Computed values

When Sc2CuHg (Fm-3m, #225) is calculated with r²SCAN, Reuss's bound at 300 K, the BR (300 K, r2SCAN) is 88 GPa.